Simulation summary

Compound  Symmetry  Method  Result  experiment
Ca2NiO9V2  #2  r²SCAN+U  theoretical density 3.59 g/cm³; energy relative to competing phases 84 meV/atom  -
MgPt4In  I4/mmm  DFT-PBEsol  theoretical density 16.13 g/cm³; energy relative to competing phases 88 meV/atom; DOS at the Fermi level 0.82 per eV per atom  -
Ti2AlB6  P6/mmm  DFT-r2SCAN  theoretical density 4.07 g/cm³; energy relative to competing phases 41 meV/atom; E_coh 6.28 eV/atom; DOS at the Fermi level 0.16 per eV per atom  -
As2BaNiO7  #14  r²SCAN+U  theoretical density 4.75 g/cm³; energy relative to competing phases 18 meV/atom  -
Cu2LiSi  #225  DFT-r2SCAN  theoretical density 5.81 g/cm³; E_coh 3.72 eV/atom; DOS at the Fermi level 0.216 per eV per atom  -
Al2TaV3O13  C2/m  DFT-r2SCAN  theoretical density 4.53 g/cm³; energy relative to competing phases 60 meV/atom; E_coh 6.27 eV/atom  -
CaGeMnO4  #62  r²SCAN+U  theoretical density 4.18 g/cm³; energy relative to competing phases 44 meV/atom  -
AlO3Tm perovskite  -  DFT-r2SCAN  theoretical density 8.18 g/cm³; energy relative to competing phases 0 meV/atom  -
C5ScW3Zr  #31  DFT-r2SCAN  theoretical density 11.24 g/cm³; energy relative to competing phases 22 meV/atom; E_coh 7.61 eV/atom; DOS at the Fermi level 0.34 per eV per atom  -
D023-ZrGa3  I4/mmm  DFT-r2SCAN  theoretical density 7.32 g/cm³; energy relative to competing phases -40 meV/atom; E_coh 4.07 eV/atom; DOS at the Fermi level 0.21 per eV per atom  -
ThHfN2Te  I-4m2  DFT-r2SCAN  theoretical density 9.11 g/cm³; energy relative to competing phases 40 meV/atom; E_coh 6.67 eV/atom  -
Mn2CrSbO6  P-1  r²SCAN+U  theoretical density 5.54 g/cm³; energy relative to competing phases 18 meV/atom  -
KMg4SbTe3  #164  optB86b-vdW  theoretical density 3.56 g/cm³; energy relative to competing phases 11 meV/atom  -
As2BeSr2  #72  r²SCAN+rVV10  theoretical density 4.48 g/cm³; energy relative to competing phases -58 meV/atom; E_coh 3.90 eV/atom  -
Ca6Cu22Mg  #160  DFT-r2SCAN  theoretical density 6.09 g/cm³; energy relative to competing phases 42 meV/atom; E_coh 3.52 eV/atom; DOS at the Fermi level 0.35 per eV per atom  -
OPb  #39  r²SCAN+rVV10  theoretical density 9.70 g/cm³; energy relative to competing phases 14 meV/atom; E_coh 4.23 eV/atom  OPb (phase not stated): density 9.53 g/cm³; OPb (red, P4/nmm): cohesive energy 3.4214 eV per atom (0 K)